Simulation summary

Ba2Zn4Si3GeO14 (Pm); HSE06; computed band gap: 5.05 eV
Au3In5Sb (Imm2); BEEF-vdW; computed band gap: 0.00 eV
Zr3NbPd2 (P4/mmm), (101) face, 12.7 Å slab; PBEsol; computed band gap: 0.00 eV
CsLiSnCl6 (P312); SCAN+rVV10; computed band gap: 3.62 eV
Ti3Ru2Pt (P4/mmm), (110) face, 6.6 Å slab; HSE06; computed band gap: 0.00 eV
Ag2Cu3 (P4/nmm), (100) face, 11.5 Å slab; r²SCAN; computed band gap: 0.00 eV
U2CrN3 (Immm), (010) surface, 7.4 Å film; r²SCAN (remark: doubtful); computed band gap: 0.00 eV
In2PSb (P21/m), (010) face, 11.0 Å slab; HSE06; computed band gap: 0.00 eV
Ni3Fe (P4/mmm), (110) face, 7.0 Å slab; HSE06; computed band gap: 0.00 eV
Mg3Ge2 (P4/mbm); PBEsol; computed band gap: 0.00 eV
YCu4Zn2 (I4/mmm), (101) surface, 11.6 Å film; HSE06; computed band gap: 0.00 eV
Ag2TlAsS4 (I222), (010) face, 10.1 Å slab; HSE06; computed band gap: 2.19 eV
Fe2Co3PtNi2 (Cmmm); PBEsol+DMFT; computed band gap: 0.00 eV
HfMoAs (P-62m), (10-10) face, 12.2 Å slab; HSE06; computed band gap: 0.00 eV
Ti2MoGe2 (P4/mbm), (100) surface, 13.2 Å film; HSE12; computed band gap: 0.00 eV
EuZn2Si2 (Fmmm); r²SCAN; computed band gap: 0.00 eV
Bi2Si2O7 (C2/m), (110) surface, 16.7 Å film; r²SCAN+D3(BJ)-ATM; computed band gap: 2.74 eV
Cs3AuGe4 (Pmmn), (001) face, 12.2 Å slab; HSE06; computed band gap: 0.88 eV
Pd2Ga2Al (P-3m1), (11-20) face, 8.4 Å slab; r²SCAN; computed band gap: 0.00 eV
VO, film, in (11-20) orientation,, thickness ~9 Å, S replacing the outermost O atoms; HSE06; computed band gap: 0.00 eV
Hg2SeTe (P-4m2), (100) face, 11.2 Å slab; PBEsol; computed band gap: 0.24 eV
Co2NiAl3 (P4/mmm); HSE06; computed band gap: 0.00 eV
Mg6La2Ge3, film, in (10-10) orientation,, ca. 7 Å thick, in the ordered crystal's own setting, outermost Ge sites occupied by Pb; optB86b-vdW; computed band gap: 0.00 eV
Ca5Zn4Ge, film, in (110) orientation,, ca. 10 Å thick, in the ordered crystal's own setting, outermost Ca sites occupied by Sr; HSE06; computed band gap: 0.00 eV